Formula  System  Theory  Remark  Average initial-state O 1s core-level binding energy shift relative to the same atoms in the defect-free structure [eV]
In-Ga-O in the amorphous phase (In:Ga at. ratio 3:1)  13 O atoms (those within 4 Å of the defect) at an O vacancy (charge +2; the missing O was bonded to 2 In and 1 Ga; nearest metals Ga at 2.1 Å, In at 2.5 Å, In at 2.7 Å, In at 3.1 Å and In at 3.2 Å)  r2SCAN  not checked against measurements; a learned potential made the glass; without the cell's charged background, about 0.2 eV higher per unit of positive charge  0.07
a-InGaZnO (In:Ga:Zn = 3:2:1)  10 non-hydroxyl O atoms (those within 4 Å of the defect) at interstitial H (charge +1; as a hydroxyl; nearest metals In at 2.5 Å, In at 2.5 Å, In at 2.6 Å, In at 3.1 Å and Ga at 3.3 Å)  r2SCAN  not checked against measurements; a learned potential made the glass; without the cell's charged background, about 0.2 eV higher per unit of positive charge  0.11
amorphous In-Zn oxide (In:Zn = 5:1)  12 O atoms (those within 4 Å of the defect) at an O vacancy (charge +2; the missing O was bonded to 4 In; nearest metals In at 2.4 Å, In at 2.4 Å, In at 2.5 Å, In at 2.6 Å and Zn at 3.7 Å)  r2SCAN  not checked against measurements; a learned potential made the glass; without the cell's charged background, about 0.2 eV higher per unit of positive charge  0.33
In-Zn-O in the amorphous phase (In:Zn at. ratio 2:1)  12 non-hydroxyl O atoms (those within 4 Å of the defect) at interstitial H (charge +1; as a hydroxyl; nearest metals Zn at 2.4 Å, In at 2.6 Å, In at 2.8 Å, In at 2.8 Å and In at 3.4 Å)  r2SCAN  not checked against measurements; a learned potential made the glass; includes a lasting rearrangement of the glass; without the cell's charged background, about 0.2 eV higher per unit of positive charge  0.01
In-Zn-O in the amorphous phase (In:Zn at. ratio 1:5)  9 O atoms (those within 4 Å of the defect) at interstitial H (charge -1; as H on metal; nearest metals Zn at 1.6 Å, Zn at 1.9 Å, Zn at 2.1 Å, Zn at 3.0 Å and Zn at 3.1 Å)  r2SCAN  not checked against measurements; a learned potential made the glass; usually not the lowest form at this charge; without the cell's charged background, about 0.2 eV higher per unit of positive charge  -0.18
a-InGaZnO (In:Ga:Zn = 3:1:1)  18 O atoms (those within 4 Å of the defect) at an O vacancy with one H 2.8 Å away (charge -1; as H on metal; the missing O was bonded to 3 In; the metals nearest to the vacant site are In at 1.6 Å, In at 1.8 Å, In at 2.3 Å, In at 3.2 Å and Ga at 3.6 Å)  r2SCAN  not checked against measurements; a learned potential made the glass; it may ionize in a larger cell; metals trap two of the electrons, and in HSE06 such forms are almost never as stable as charge +1; without the cell's charged background, about 0.2 eV higher per unit of positive charge  -0.05
a-Ga₂O₃  13 non-hydroxyl O atoms (those within 4 Å of the defect) at interstitial H (charge +1; as a hydroxyl; nearest metals Ga at 2.4 Å, Ga at 2.4 Å, Ga at 2.5 Å, Ga at 2.5 Å and Ga at 2.6 Å)  r2SCAN  not checked against measurements; a learned potential made the glass; without the cell's charged background, about 0.2 eV higher per unit of positive charge  0.26
amorphous In-Ga oxide (In:Ga = 1:1)  17 O atoms (those within 4 Å of the defect) at an O vacancy with one H 2.1 Å away (charge -1; as H on metal; the missing O was bonded to 1 In and 2 Ga; the metals nearest to the vacant site are Ga at 1.4 Å, In at 1.7 Å, Ga at 2.5 Å, Ga at 3.4 Å and Ga at 3.4 Å)  r2SCAN  not checked against measurements; a learned potential made the glass; the structure isn't a minimum in HSE06; metals trap two of the electrons, and in HSE06 such forms are almost never as stable as charge +1; without the cell's charged background, about 0.2 eV higher per unit of positive charge  -0.21